Computed values

ωB97M-V//r2SCAN+rVV10 predicts that SiHMe3 adsorbed on bare β-Ga2O3(010) (coverage 0.73 per nm², intact) (remark: not checked against measurements; the surface is metastable, as it has a lower form; at best metastable, as a reacted form is lower in r2SCAN+rVV10) has an adsorbate binding energy Eb (more negative = stronger binding) of -1.12 eV. HSE06 ΔSCF on r2SCAN+rVV10 geometries predicts that an N atom (in AlClH2N; bonded to 2 H and Al; accepting an H bond from N, donating an H bond to N) of the adsorbed product of the step N-AlMeCl* + NH3 → N-AlCl(NH2)* + CH4 (earlier: AlMe2Cl monomer binds at N-H and loses Me as CH4) on NH₂- and NH-covered beta-phase Si₃N₄(0001) (6.0 and 6.0 per nm², respectively) (surface coverage 0.67 nm⁻²) (remark: its lab check passed, but had no case like this; the product may have lower forms) has a N 1s binding energy (referenced to the vacuum level of the adsorbate-free surface, calibrated to one measured line) of 400.96 eV and a binding energy offset of the nitrogen 1s photoemission peak from the substrate's own peak of 0.52 eV. HISS gives N on O's site with added H near the interface of amorphous Al2O3 on bixbyite In2O3(001) (7.2 Å into the bixbyite In2O3 from interface 1) (remark: one site in one model; a metastable level in HSE06; the passivant doesn't stay bonded at the defect; an unsure charge correction; the same calculation in HSE06 missed its lab check) a charge-transition level (+4/+3) above the valence band edge of bixbyite In₂O₃ of 1.81 eV. DD-PBE0 on HSE06 geometries predicts that a W-for-Si substitution (WSi) in 4H-SiC (4H polytype, charge +1, spin 1/2, on the quasi-cubic site of Si, about Cs symmetry, nucleus: Si with 4 C at 1.87 to 1.91 Å, 3.06 Å from the atom with the most spin, mean of 2 alike) has a site spin magnetisation (Voronoi-cell integration) of 0.007 electrons. transition-state theory on r2SCAN+rVV10 with PBEsol's prefactor gives a single Rh adatom at an Ge-substituted A-type step of Rh(111), with every second edge atom replaced by Ge (remark: this method missed its lab check on barriers; the adatom is metastable, as it's lower once it enters or rearranges the surface; the slab's magnetism may be an artefact; the added element's arrangement is assumed) a jump rate per path parallel to the step at its foot, 25 °C of 3.5 s⁻¹, a jump rate per path parallel to the step at its foot, 100 °C of 910 s⁻¹, a jump rate per path parallel to the step at its foot, 250 °C of 530000 s⁻¹ and a jump rate per path parallel to the step at its foot, 400 °C of 1.8e+07 s⁻¹. HISS predicts that an O vacancy with added 2 H near the interface of SiO2 on the polar faces of 4H-SiC (0.9 Å into the a-SiO₂ from interface 1, (0001) Si face of 4H-SiC in contact with SiO₂) (remark: one site in one model; a metastable level in HSE06; the passivant doesn't stay bonded at the defect; the same calculation in HSE06 missed its lab check) has a thermodynamic transition level ε(+4/+3) relative to the 4H-SiC valence band maximum of 0.64 eV and a thermodynamic transition level ε(+2/+1) relative to the 4H-SiC valence band maximum of 2.75 eV. r²SCAN predicts that H at the coincidence interface of Ru(0001) with β-Si₃N₄(0001) (1 solute per 1.58 nm², 25:3 surface unit cell match, twist angle 30°, Si₃N₄ strain 2.6% and 2.6%) (remark: not checked against measurements; an idealized interface, with no sites tried inside the Si3N4; may not be fully relaxed; includes a transfer of charge that parted faces wouldn't have) has a free-surface segregation energy from an interstitial site in bulk Ru (negative if bound), solute on the Si₃N₄ fracture surface of -1.34 eV. PBE0-D3(BJ) predicts that gaseous Mn(dmae)2 (dmae: 2-dimethylaminoethoxo) has a R(Mn-O), central atom-ligand of 1.913 Å, a R(Mn-N), central atom-ligand of 2.313 Å, a partial charge on the central Mn from IAO population analysis of 1.30 e and a QTAIM charge on the central Mn of 1.41 e. RPBE//rev-vdW-DF2 gives SiF3 adsorbed on Si-terminated NiSi2(111) (remark: the same calculation in rev-vdW-DF2 missed its lab check) a ΔEf (vs. HF(g), SiH₄(g), H₂(g)) of -3.65 eV. r²SCAN predicts that a Cr-for-Zr substitution (CrZr) in HfZrO₄ (#2) (chemically ordered alloy) has a local magnetic moment on the Cr atom in charge state 0, within its PAW sphere of 1.94 μ_B, a local magnetic moment on the Cr atom in charge state -1, within its PAW sphere of 2.66 μ_B and a local magnetic moment on the Cr atom in charge state -2, within its PAW sphere of 3.31 μ_B. B3LYP-D4/C-PCM gives the second transition state in the aqueous cleavage of the Si-Si bond of Si(SiH3)F2-SiH3 (a cluster model of silicon) by OH⁻ (3 further explicit waters, etchant at 1 mol/L, associative path; at this point: Si-Si breaks) a Si–Si_LG distance (LG: leaving group) of 3.247 Å and a magnitude of the imaginary wavenumber of 96 cm⁻¹. HSE06 on r2SCAN geometries gives an extra Mo atom in amorphous HfAl2O5 (charge 0, mean over cells' lowest sites) (remark: not checked against measurements; a learned potential made the glass; the glass settled further in some cells) a solution energy relative to a free Mo atom of -0.86 eV.